[hybrid DFT (HSE06)] AlGa2SbAs2 [P3m1], biaxially strained by +2% in the (10-10) plane (remark: doubtful: the step to a band edge, which was taken from another method's bands, may not hold here): calculated minimum direct band gap = 0.168 eV
[r2SCAN+D3(BJ)] Hf2ZrS2Se4 [Cm], P = 4 GPa: calculated minimum direct band gap = 0.727 eV
[DFT (LDA)] Li2TaSbO6 [R3], +4.5% shear strain between [0001] and [11-20]: calculated minimum direct band gap = 3.343 eV
[hybrid DFT (HSE06)] InSbS3 [Cm], P = 0.5 GPa: calculated minimum direct band gap = 2.098 eV